r2SCAN predicts that Ga2OTi6 (space group Fm-3m, No. 225) has a dE_g/dP of -2.5 meV/GPa, a calculated derivative of the band gap with respect to ln V of 0.37 eV, a calculated change in the smallest direct energy gap per unit volumetric strain of 0.28 eV and a bulk modulus of 146 GPa.